Computed values

Compound  Space group  Method  Remark  net spin moment [μ_B/atom]
PdAuO2  P2/m, No. 10  r2SCAN+rVV10  -  0.00
Ba4Y2Fe2O11  Pmc21  r2SCAN  -  0.00
LiCuGe  P-6m2, No. 187  r2SCAN  -  0.00
GeI2Br2  C2/c, No. 15  r2SCAN+rVV10  -  0.00
CuAlTeS  Cc  r2SCAN+rVV10  -  0.00
silver bismuth ditelluride (AgBiTe2)  R-3m, No. 166  r2SCAN+rVV10  -  0.00
Ni6SiB  P4/mmm, No. 123  r2SCAN  the magnetic order is undecided  0.17
Al2VO5  Cmcm, No. 63  r2SCAN+rVV10  the magnetic order is undecided  0.12